{"compound": "hydroxylated α-cristobalite SiO₂(101) (single silanols, 4.9 OH/nm²)", "system": "C atom (in C9H16HfN2; bonded to 2 H and N) of the adsorbed product of the step O-Hf(C5H5)(NMe2)2* + H → O-Hf(C5H5)(NMe2)(NMeCH2)* + H2 (earlier: HfCp(NMe2)3 binds at O-H and loses NMe2 as HNMe2), coverage 0.61 per nm²", "method": "PBEsol ΔSCF on r2SCAN+rVV10 geometries", "remark": "not checked against measurements; the product may have lower forms; about the mean of a spin-split line", "core-level C 1s binding-energy shift (relative to C bonded to 3 H and N in gaseous HfCp(NMe2)3) [eV]": -0.73}